DFT results

PBEsol on HSE06 geometries run on C (space group Fd-3m), substitutional mercury, charge 0, spin 1, about C2v symmetry finished: N↑ − N↓ summed over all C atoms = 1.71 electrons, N↑ − N↓ summed over all Hg atoms = 0.29 electrons
r2SCAN on HSE06 geometries run on 4H-SiC, phosphorus substitutional on silicon neighboring antisite carbon on the silicon sublattice, 4H polytype, charge 0, spin 1/2, on the quasi-cubic site of Si and the quasi-cubic site of Si, about C1 symmetry (remark: this charge is never the stable one) finished: N↑ − N↓ summed over all C atoms = 0.74 electrons, N↑ − N↓ summed over all P atoms = 0.01 electrons, N↑ − N↓ summed over all Si atoms = 0.26 electrons